Computed values

When the cadmium lead tin sulfide Cd$_3$Pb$_2$Sn$_3$S$_8$ (space group Pmm2) is calculated with LDA (remark: doubtful: it includes the strain energy of another functional's geometry), the formation energy from the elements is -0.53 eV per atom.